| compound | space group | system | experiment | theory | remark | result |
|---|---|---|---|---|---|---|
| Hf4TiN4 | I4/m | (001) surface, 4.5 Å film | - | PBEsol | - | density of states within about 0.2 eV of the Fermi energy 0.433 states/eV per atom |
| BiLi9Sb2 (001) surface | No. 71 | 6.9 Å thick film | - | LDA | doubtful: it includes the strain energy of another functional's geometry | γ_surf 0.67 J/m² |
| Sr2Ag6Sn | P-3m1 | - | - | PET-MAD-S 1.6 (machine-learned potential) | - | lowest q = 0 optical phonon frequency ν_opt (minus sign if imaginary) 58.80 cm^-1 |
| Ca2IrSr | No. 63 | - | - | r2SCAN | - | ΔEf -0.27 eV atom⁻¹ |
| GaBP2 | P3m1 | neutral Ga vacancy (site 2 of 2), 32-atom cell | - | LDA | doubtful: the moment doesn't fit the electron count, so bands are partly filled on this k-mesh | calculated electronic gap between occupied and empty levels 0.000 eV |
| FeV3 | No. 223 | - | - | PBEsol | - | density of states within about 0.4 eV of the Fermi energy 0.842 states/eV per atom |
| Nb7WCo16 | P-43m | - | - | HSE06 | - | ΔEf 0.44 eV atom⁻¹ |
| NiRh2Ti | No. 123 | - | - | BEEF-vdW | - | density of states within about 0.4 eV of the Fermi energy 0.979 states/eV per atom |
| Hf3S4Se2 | No. 157 | neutral S self-interstitial, pure-element reservoirs, 27-atom supercell | - | rVV10 | - | formation enthalpy 1.37 eV |
| Ca3F2Sn | No. 63 | - | - | r2SCAN+D3(BJ) | - | calculated max. energy gap near EF 1.298 eV; calculated electronic gap between occupied and empty levels 1.298 eV |
| Y2FeCo3Si4 | P-4m2 | - | - | r2SCAN | - | density of states within about 0.4 eV of the Fermi energy 0.516 states/eV per atom |
| wolframite-type ScNbO4 | P2/c | As substituting for Sc, 1 in 4 | - | TM | doubtful: it includes the strain energy of another functional's geometry | substitution energy 7.12 eV |
| NNbZr | No. 129 | - | - | PBEsol | - | lowest q = 0 optical phonon frequency ν_opt (minus sign if imaginary) 133.5 cm^-1 |
| AgBaSi (001) surface | No. 198 | 13.6 Å thick film | - | PBEsol | - | work function φ 3.42 eV |
| orthorhombic silicon diselenide | - | Cu-for-Si substitution, 1/12 substitution | undoped SiSe2 (phase not stated): band gap = 2.4 eV | rVV10 | - | calculated max. energy gap near EF 0.949 eV; calculated electronic gap between occupied and empty levels 0.098 eV |
| Cu6La2Sr | No. 191 | - | - | PET-OMAD-S (machine-learned potential) | doubtful: it relaxed to a cell whose proportions differ from the given one's by over 8% | single-crystal elastic constant C44 18.03 GPa; ν_VRH 0.364; polycrystalline longitudinal elastic wave velocity vl 3.474 km/s; S-wave velocity of the polycrystalline material 1.604 km/s; Debye temperature from elastic constants 198.5 K |